Computed values

As4 Li4 Ni1 Pd1 (C2/m), +1% equibiaxial strain in (001) / WC / DOS within ~0.2 eV of EF 0.200 states/eV per atom
Bi1 In3 (Fm-3m) / DFT (PBE) (remark: doubtful) / average Fermi velocity 9.825 10⁵ m/s